Ge1 Mn1 O1 Th1 in P4/nmm; r²SCAN+rVV10; largest site-resolved magnetic moment 3.72 Bohr magnetons; saturation magnetization 0.00 T; spin polarization ratio at the Fermi energy (absolute value) 0.0 %; energetic preference for ferromagnetism over the lowest-lying alternative ordering -296 meV per magnetic atom
cubic perovskite TlMnCl3 in Pm-3m; r²SCAN+U; largest site-resolved magnetic moment 4.45 Bohr magnetons; saturation magnetization 0.00 T; energetic preference for ferromagnetism over the lowest-lying alternative ordering -43 meV per magnetic atom; vs experiment: TlMnCl3 (phase not stated): ordered moment = 4.7 μB (for Mn, 4.2 K, neutron diffraction)